the RPA on a second structure type (on r²SCAN's orbitals) gives RbAuTe [P6_3/mmc, hexagonal] a RPA relative energy of the half-Heusler phase of 375 meV per atom and an unsigned energy difference vs. the MgAgAs-type half-Heusler structure (RPA) of 375 meV per atom.
the RPA on a second structure type (on r²SCAN's orbitals) predicts that CoPdP [P4/nmm, tetragonal] has a RPA relative energy of the half-Heusler phase of 255 meV per atom.
the RPA on a second structure type (on r²SCAN's orbitals) gives LiScSn [P4/nmm, tetragonal] a RPA relative energy of the half-Heusler phase of 138 meV per atom and an unsigned energy difference vs. the MgAgAs-type half-Heusler structure (RPA) of 138 meV per atom.
the RPA on a second structure type (on r²SCAN's orbitals) predicts that LiZrAs [P4/nmm, tetragonal] has a RPA relative energy of the half-Heusler phase of 387 meV per atom and an unsigned energy difference vs. the MgAgAs-type half-Heusler structure (RPA) of 387 meV per atom.